DFT results

tetragonal intermetallic MgRh2Zn2 (P4/mbm, no. 127) by PBEsol -> density of states N(E) averaged over approximately EF ± 0.2 eV 0.347 states/eV per atom, Hill shear modulus 56.05 GPa, VRH Young's modulus 149.3 GPa, C11 193.9 GPa, C12 117.5 GPa, C13 120.5 GPa
tetragonal intermetallic Nb3Pd2 (I4/mmm, no. 139) by HISS -> density of states N(E) averaged over approximately EF ± 0.2 eV 0.608 states/eV per atom
triclinic Au3Ge2 (gold germanide) (P-1, no. 2), (100) surface, 19.5 Å slab by BEEF-vdW -> density of states N(E) averaged over approximately EF ± 0.2 eV 0.342 states/eV per atom
orthorhombic Mg2ZnSi (magnesium zinc silicide) (Amm2, no. 38), (010) surface, 9.7 Å slab by PBEsol (remark: doubtful) -> density of states N(E) averaged over approximately EF ± 0.2 eV 0.314 states/eV per atom